Within DFT (PBEsol), a Sb atom occupying a Sn lattice site (Sb_Sn) in Ag2MnSnS4 [I-4] (sublattice concentration 1/4) (remark: doubtful) is found to have a total magnetization of the cell of 0.110 μ_B and a maximum local spin moment of 3.919 μ_B.

Within rVV10, VPt2S4Te2 [C2/m] is found to have an E_form of -0.4 eV/atom.

a (110)-oriented MgY2Au surface [P4/mmm] (12.9 Å thick film) was studied in HISS+SOC, where its D(E) averaged from about 0.2 eV below to about 0.2 eV above EF equals 0.672 states/eV per atom.

Within r2SCAN meta-GGA, a (001)-oriented CoCu8 surface [I4/mmm] (3.6 Å thick film) is found to have a near-EF spin polarization of -17.14 % and a maximum local spin moment of 1.994 μ_B.

Within r2SCAN+D3(BJ), a P atom occupying a Se lattice site (P_Se) in a sheet of HfPtS3Se (dopant: P, 16.7%) (remark: doubtful) is found to have an IP of 6.4 eV.

Within DFT (PBEsol), a (100)-oriented ordered Rb0.5Li0.5Cl surface [Cmcm] (10.2 Å thick film) is found to have an electron affinity χ of 1.6 eV.

a (110)-oriented IrNi3 surface [P4/mmm] (11.0 Å thick film) was studied in HISS, where its theoretical bandgap energy equals 0.0 eV.

Cs2Hg3I8 [P1] was studied in DFT (PBEsol), where its theoretical largest spacing between adjacent energy levels near the Fermi level equals 1.647 eV and its theoretical HOMO-LUMO gap equals 1.647 eV.

Within HISS+SOC, a (100)-oriented BaAuNiSn2 surface [P4/nmm] (7.0 Å thick film) is found to have a work function Φ of 3.6 eV.

Within r2SCAN meta-GGA, a neutral missing In atom (v_In) (4-fold site) in In2Ga4N5As [P3] (simulation box of 36 atoms) is found to have a mean outward displacement of first-shell atoms from the defect site of 0.185 Å and a largest displacement of a host atom of 0.191 Å.

Within DFT (PBEsol), Sr2Ni4MgZn5 [Cmmm] is found to have an E_form of -0.2 eV/atom.

a (100)-oriented CoCu5Al surface [I4mm] (3.9 Å thick film) was studied in r2SCAN meta-GGA, where its ⟨dNN⟩ equals 2.437 Å, its film thickness t from the outermost nuclear positions equals 2.849 Å and its separation of the closest pair of atoms equals 2.119 Å.

Ga substituting for Ge in CaNiGe [P4/nmm] (1 in 8) was studied in r2SCAN meta-GGA, where its lattice constant a equals 4.166 Å, its unit-cell edge length c equals 6.630 Å, its mean dopant-site bond length (CN = 4) equals 2.430 Å and its relative change in mean atomic volume equals 0.503 %.

a (11-20)-oriented SrGeTeO6 surface [P312] (10.2 Å thick film) was studied in HSE06 hybrid DFT, where its IP equals 8.0 eV.

A neutral missing Nb atom (v_Nb) in ordered Ta0.8Nb0.2 [I4/m] (simulation box of 25 atoms) was studied in HSE06 hybrid DFT, where its D(E) averaged from about 0.4 eV below to about 0.4 eV above EF equals 1.012 states/eV per atom.

Within rev-vdW-DF2, a Sn atom occupying a Ga lattice site (Sn_Ga) in Rh7Ga [Fm-3m] (sublattice concentration 1/4) (remark: doubtful: it includes the strain energy of another functional's geometry) is found to have a ΔE_sub of 1.0 eV.